Calculated properties

compound & space group & case & theory & remark & result \\
\hline
4H-SiC & P63mc & Re on Si's site, 4H polytype, charge +2, spin 1/2, on the quasi-cubic site of Si, about C1 symmetry, nucleus: C with 3 Si at 1.92 to 1.96 Å and 1 Re at 1.95 Å, 1.95 Å from the atom with the most spin & PBEsol on HSE06 geometries & - & isotropic ¹³C hyperfine coupling a -10.7 MHz; axial ¹³C hyperfine coupling b (A∥ = a + 2b) 3.39 MHz; net spin on the atom (in its Voronoi cell) 0.038 electrons \\
cubic diamond (carbon) & - & complex of substitutional B and substitutional Sn ($\mathrm{B_{C}}$–$\mathrm{Sn_{C}}$), charge 0, spin 1/2, about C3v symmetry, nucleus: C with 1 B at 1.54 Å, 3 C at 1.54 to 1.55 Å and 1 Sn at 2.56 Å, 1.54 Å from the atom with the most spin, mean of 3 alike & r2SCAN on HSE06 geometries & in a test radical the isotropic part was over 25% off the all-electron value & isotropic ¹³C hyperfine coupling a -5.78 MHz; axial ¹³C hyperfine coupling b (A∥ = a + 2b) 4.24 MHz \\